Task: estimate the LAK result for lithium aluminum selenide in No. 160.
Answer: electron band mass 0.22 mₑ

Task: estimate the WC result for simple cubic tin.
Answer: electronic density of states near the Fermi level (within about 0.4 eV) 0.554 states/eV per atom

Q: What does DFT (PBE) give for KSbV2O8 in No. 148?
A: The atomic volume is 16.3 Å^3/atom.

Task: estimate the HSE06@PBE result for SnSi4C5 in P3m1 (-2% uniaxial strain along [0001]).
Answer: theoretical minimum vertical band gap 3.644 eV

Task: estimate the WC result for NaCl-type silver fluoride ((001) in-plane biaxial strain of +2.25%) (remark: doubtful).
Answer: electronic density of states near the Fermi level (within about 0.2 eV) 0.181 states/eV per atom

Q: What does DFT (PBEsol) give for TiTaNbN3 in P3m1 (at 5 GPa)?
A: The atomic volume is 9.9 Å^3/atom.

Task: estimate the DFT (PBE) result for the cadmium manganese telluride CdMnTe2 in No. 160 (remark: not the ground state).
Answer: lattice parameter a 4.601 Å, lattice constant c 22.30 Å, theoretical density 5.147 g/cc, average nearest-neighbor distance 2.772 Å, distance from tellurium to the closest atom in its first coordination shell 2.729 Å and maximum first-shell bond length around tellurium 2.864 Å

Task: estimate the PBEsol+D3(BJ) result for Al2GaPAs2 in No. 44 (remark: doubtful: it includes the strain energy of another functional's geometry).
Answer: formation energy -0.35 eV per atom